| formula | symmetry | system | theory | surface formation energy [J m⁻²] |
|---|---|---|---|---|
| Cu2SiTe3 | Cc, No. 9 | (010) face | r2SCAN+rVV10 | 0.5 |